DFT results

According to r²SCAN, Pt$_{5}$VP in P4/mmm has a V spin moment magnitude (with SOC) of 1.87 μ_B and a total spin magnetic moment with spin-orbit coupling of 2.00 μB per formula unit.
At the r²SCAN+U level, CoRaF$_{6}$ in C2/m shows a Co spin moment magnitude (with SOC) of 0.90 μ_B.